Simulation summary

According to r2SCAN + spin-orbit coupling, Rb2Ti(IO3)6 [R-3] has a SOC-induced valence-band spin splitting of 0.00 meV, a k-linear spin-splitting coefficient of the valence band of 0.00 eV Å, a spin splitting of the conduction band of 0.00 meV and a CB spin-splitting coefficient α of 0.00 eV Å. According to r2SCAN + spin-orbit coupling, Ba2SnO2Se2 [I4/mmm] has a SOC-induced valence-band spin splitting of 0.00 meV, a k-linear spin-splitting coefficient of the valence band of 0.00 eV Å, a spin splitting of the conduction band of 0.00 meV and a CB spin-splitting coefficient α of 0.00 eV Å. According to r2SCAN + spin-orbit coupling, Sr<sub>3</sub>N<sub>2</sub> [R-3c] has a SOC-induced valence-band spin splitting of 0.00 meV, a k-linear spin-splitting coefficient of the valence band of 0.00 eV Å, a spin splitting of the conduction band of 0.00 meV and a CB spin-splitting coefficient α of 0.00 eV Å. At the r2SCAN + spin-orbit coupling level, InSb<sub>2</sub>O<sub>4</sub>Cl [P4/mmm] shows a SOC-induced valence-band spin splitting of 0.00 meV, a k-linear spin-splitting coefficient of the valence band of 0.00 eV Å, a spin splitting of the conduction band of 0.00 meV and a CB spin-splitting coefficient α of 0.00 eV Å. At the r2SCAN + spin-orbit coupling level, Ba<sub>4</sub>SbPCl<sub>2</sub> [P2/m] shows a SOC-induced valence-band spin splitting of 0.00 meV, a k-linear spin-splitting coefficient of the valence band of 0.00 eV Å, a spin splitting of the conduction band of 0.00 meV and a CB spin-splitting coefficient α of 0.00 eV Å. At the r2SCAN + spin-orbit coupling level, ordered K<sub>2.5</sub>Na<sub>0.5</sub>P [P6<sub>3</sub>/mmc] shows a SOC-induced valence-band spin splitting of 0.00 meV, a k-linear spin-splitting coefficient of the valence band of 0.00 eV Å, a spin splitting of the conduction band of 0.00 meV and a CB spin-splitting coefficient α of 0.00 eV Å. According to r2SCAN + spin-orbit coupling, Sr<sub>2</sub>TaN<sub>3</sub> [C2/c] has a SOC-induced valence-band spin splitting of 0.00 meV, a k-linear spin-splitting coefficient of the valence band of 0.00 eV Å, a spin splitting of the conduction band of 0.00 meV and a CB spin-splitting coefficient α of 0.00 eV Å. According to r2SCAN + spin-orbit coupling, KH2PO4 [P-1] has a SOC-induced valence-band spin splitting of 0.00 meV, a k-linear spin-splitting coefficient of the valence band of 0.00 eV Å, a spin splitting of the conduction band of 0.00 meV and a CB spin-splitting coefficient α of 0.00 eV Å. According to r2SCAN + spin-orbit coupling, Cs4CuAgP2 [C2/m] has a SOC-induced valence-band spin splitting of 0.00 meV, a k-linear spin-splitting coefficient of the valence band of 0.00 eV Å, a spin splitting of the conduction band of 0.00 meV and a CB spin-splitting coefficient α of 0.00 eV Å. At the r2SCAN + spin-orbit coupling level, FrCu<sub>2</sub>BrCl<sub>2</sub> [P2<sub>1</sub>/m] shows a SOC-induced valence-band spin splitting of 0.00 meV, a k-linear spin-splitting coefficient of the valence band of 0.00 eV Å, a spin splitting of the conduction band of 0.00 meV and a CB spin-splitting coefficient α of 0.00 eV Å. At the r2SCAN + spin-orbit coupling level, KAgZnBr<sub>4</sub> [P2<sub>1</sub>/m] shows a SOC-induced valence-band spin splitting of 0.00 meV, a k-linear spin-splitting coefficient of the valence band of 0.00 eV Å, a spin splitting of the conduction band of 0.00 meV and a CB spin-splitting coefficient α of 0.00 eV Å. At the r2SCAN + spin-orbit coupling level, C<sub>7</sub>H<sub>6</sub>S<sub>5</sub> [P-1] shows a SOC-induced valence-band spin splitting of 0.00 meV, a k-linear spin-splitting coefficient of the valence band of 0.00 eV Å, a spin splitting of the conduction band of 0.00 meV and a CB spin-splitting coefficient α of 0.00 eV Å. According to r2SCAN + spin-orbit coupling, Li4SnS4 [Pnma] has a SOC-induced valence-band spin splitting of 0.00 meV, a k-linear spin-splitting coefficient of the valence band of 0.00 eV Å, a spin splitting of the conduction band of 0.00 meV and a CB spin-splitting coefficient α of 0.00 eV Å. At the r2SCAN + spin-orbit coupling level, Hg<sub>2</sub>SO<sub>4</sub> [P2/c] shows a SOC-induced valence-band spin splitting of 0.00 meV, a k-linear spin-splitting coefficient of the valence band of 0.00 eV Å, a spin splitting of the conduction band of 0.00 meV and a CB spin-splitting coefficient α of 0.00 eV Å. At the r2SCAN + spin-orbit coupling level, AgPbCl3 [Cm] shows a SOC-induced valence-band spin splitting of 28 meV and a spin splitting of the conduction band of 340 meV. According to r2SCAN + spin-orbit coupling, Bi24V2O41 [P222] has a SOC-induced valence-band spin splitting of 0.00 meV, a spin splitting of the conduction band of 100 meV and a CB spin-splitting coefficient α of 0.58 eV Å. According to r2SCAN + spin-orbit coupling, CaMgCdCl<sub>6</sub> [P-31c] has a SOC-induced valence-band spin splitting of 0.00 meV, a k-linear spin-splitting coefficient of the valence band of 0.00 eV Å, a spin splitting of the conduction band of 0.00 meV and a CB spin-splitting coefficient α of 0.00 eV Å. According to r2SCAN + spin-orbit coupling, C<sub>10</sub>H<sub>8</sub>N<sub>2</sub>Se [P-1] has a SOC-induced valence-band spin splitting of 0.00 meV, a k-linear spin-splitting coefficient of the valence band of 0.00 eV Å, a spin splitting of the conduction band of 0.00 meV and a CB spin-splitting coefficient α of 0.00 eV Å. At the r2SCAN + spin-orbit coupling level, Cs<sub>2</sub>PdSe<sub>8</sub> [I4<sub>1</sub>/acd] shows a SOC-induced valence-band spin splitting of 0.00 meV, a k-linear spin-splitting coefficient of the valence band of 0.00 eV Å, a spin splitting of the conduction band of 0.00 meV and a CB spin-splitting coefficient α of 0.00 eV Å. According to r2SCAN + spin-orbit coupling, C<sub>9</sub>H<sub>7</sub>FN<sub>2</sub>O [P2<sub>1</sub>2<sub>1</sub>2<sub>1</sub>] has a SOC-induced valence-band spin splitting of 0.00 meV and a spin splitting of the conduction band of 0.00 meV. According to r2SCAN + spin-orbit coupling, SrAs [P-62m] has a SOC-induced valence-band spin splitting of 0.00 meV and a spin splitting of the conduction band of 0.00 meV. At the r2SCAN + spin-orbit coupling level, Cs<sub>2</sub>PtSe<sub>2</sub> [Immm] shows a SOC-induced valence-band spin splitting of 0.00 meV, a k-linear spin-splitting coefficient of the valence band of 0.00 eV Å, a spin splitting of the conduction band of 0.00 meV and a CB spin-splitting coefficient α of 0.00 eV Å. According to r2SCAN + spin-orbit coupling, CuSc2SbO6 [R3] has a SOC-induced valence-band spin splitting of 15 meV, a k-linear spin-splitting coefficient of the valence band of 0.11 eV Å and a spin splitting of the conduction band of 0.00 meV. According to r2SCAN + spin-orbit coupling, CsCu<sub>3</sub>TiS<sub>4</sub> [P2<sub>1</sub>/m] has a SOC-induced valence-band spin splitting of 0.00 meV, a k-linear spin-splitting coefficient of the valence band of 0.00 eV Å, a spin splitting of the conduction band of 0.00 meV and a CB spin-splitting coefficient α of 0.00 eV Å.